DFT results

At the GGA-PBEsol level, Sn3SiO8 (space group P2) shows an average distance from the Si site to its 6 nearest neighbors of 1.831 Å. According to r2SCAN meta-GGA, SiHfCN (space group Cm) has an average distance from the Si site to its 6 nearest neighbors of 2.208 Å. At the GGA-PBEsol level, SiVN2F2 (space group Pm) shows an average distance from the Si site to its 6 nearest neighbors of 2.107 Å. At the GGA-PBEsol level, HfSiO4 (space group C2/m) shows an average distance from the Si site to its 6 nearest neighbors of 1.920 Å. At the GGA-PBE level, SiGe (space group P2/c) shows an average distance from the Si site to its 6 nearest neighbors of 2.610 Å. At the GGA-PBEsol level, Si3GeO8 (space group Cm) shows an average distance from the Si site to its 6 nearest neighbors of 1.792 Å. At the r2SCAN meta-GGA level, HfZr2SiO8 (space group Cm) shows an average distance from the Si site to its 6 nearest neighbors of 1.849 Å.